First-principles data

Compound, System, Functional, Remark, Result
a-InGaZnO (In:Ga:Zn = 2:1:2), metal with a share of the trapped electrons at an O vacancy holding one H (charge -1; with two electrons trapped on metals), HSE06 ΔSCF on r2SCAN geometries, "not checked against measurements; a learned potential made the glass; without the cell's charged background, about 0.2 eV higher per unit of positive charge; most sites may ionize in a larger cell; some sites include a lasting rearrangement of the glass; most sites are probably less stable than at charge +1", "average Zn 2p binding energy shift for 5 sites occupied by Zn, with respect to the Zn average in the defect-free film -0.03 eV; min. ΔBE(Zn 2p) (5 Zn sites, vs. mean Zn BE of the defect-free film) -0.48 eV; Zn 2p chemical shift with respect to the average Zn 2p binding energy in the defect-free film, highest of 5 sites where that atom is zinc 0.45 eV"
amorphous Ga-Zn oxide (Ga:Zn = 1:5), "Zn atom (with a share of the trapped electrons; neighbours O at 1.99, 2.00 and 2.19 Å; nearest metal Ga at 2.44 Å; 1.75 Å from the defect) at an O vacancy (charge 0; the missing O was bonded to 1 Ga and 3 Zn; nearest metals Ga at 1.6 Å, Zn at 1.7 Å, Zn at 2.6 Å, Zn at 2.8 Å and Ga at 3.2 Å)", HSE06 ΔSCF on r2SCAN geometries, not checked against measurements; a learned potential made the glass, Zn 2p core-level shift (CLS) from the mean Zn binding energy in the pristine film 0.04 eV
amorphous indium zinc oxide with an atomic In:Zn ratio of 1:5, "Zn atom (neighbours O at 1.83, 1.86 and 1.95 Å; nearest metal Zn at 2.95 Å; 2.75 Å from the defect) at interstitial H (charge +1; as a hydroxyl; nearest metals Zn at 2.2 Å, Zn at 2.3 Å, Zn at 2.5 Å, Zn at 2.8 Å and Zn at 2.9 Å)", LAK ΔSCF on r2SCAN geometries, "not checked against measurements; a learned potential made the glass; without the cell's charged background, about 0.2 eV higher per unit of positive charge", Zn 2p core-level shift (CLS) from the mean Zn binding energy in the pristine film 0.87 eV
amorphous In-Ga-Zn oxide (In:Ga:Zn = 5:1:6), "Zn atom (neighbours O at 2.00, 2.01, 2.09 and 2.21 Å; H at 1.71 Å; nearest metal Zn at 2.85 Å; 1.71 Å from the defect) at interstitial H (charge -1; as H on metal; nearest metals Zn at 1.7 Å, In at 1.9 Å, Zn at 2.2 Å, Zn at 3.3 Å and Zn at 3.3 Å)", r2SCAN ΔSCF, "not checked against measurements; a learned potential made the glass; usually not the lowest form at this charge; without the cell's charged background, about 0.2 eV higher per unit of positive charge", Zn 2p core-level shift (CLS) from the mean Zn binding energy in the pristine film 0.02 eV
amorphous gallium zinc oxide with an atomic Ga:Zn ratio of 1:2, metal with a share of the trapped electrons at an O vacancy holding one H (charge -1; with two electrons trapped on metals), r2SCAN ΔSCF, "not checked against measurements; a learned potential made the glass; without the cell's charged background, about 0.2 eV higher per unit of positive charge; some sites may ionize in a larger cell; some sites include a lasting rearrangement of the glass; most sites are probably less stable than at charge +1", mean Zn 2p core-level binding-energy shift over the 3 sites bonded to 2 O (relative to the Zn mean in the defect-free film) 0.17 eV; mean Zn 2p core-level binding-energy shift over the 21 sites bonded to 3 O (relative to the Zn mean in the defect-free film) -0.14 eV
amorphous InGaZnO₄ quenched at 3 K/ps, "random atom, defect-free", LAK ΔSCF on r2SCAN geometries, not checked against measurements; a learned potential made the glass, "Zn 2p core-level shift (CLS) from the mean Zn 2p BE of the defect-free film, maximum across 16 sites 0.39 eV; 1σ spread of the Zn 2p core-level binding-energy shift over 16 sites 0.30 eV; mean Zn 2p core-level binding-energy shift over the 12 sites bonded to 4 O (relative to the Zn mean in the defect-free film) 0.08 eV"